transition-state theory on rev-vdW-DF2//r²SCAN+rVV10 (no better than guessing on published processes) gives the initial uptake of tetrakis(dimethylamido)molybdenum after the inhibitor butanethiol (100 Pa; a layer with a one-molecule gap in each cell wherever it stays) on bare TiN(100) versus amorphous SiO₂ with 4.1 OH per nm² (precursor at 10 Pa) (remark: this method missed its lab check on sticking probabilities; first steps on ideal surfaces, not a film's selectivity; one patch of a glass that a learned potential made; the slab has a lower form; this approach missed its lab check on selectivity; uptake on SiO2 may be too high; uptake on TiN(100) is rough) a decimal log of the ratio of uptake rates on TiN(100) and on SiO₂ at 150 °C of -52.4, a decimal log of the ratio of uptake rates on TiN(100) and on SiO₂ at 250 °C of -44.4 and a decimal log of the ratio of uptake rates on TiN(100) and on SiO₂ at 350 °C of -39.0.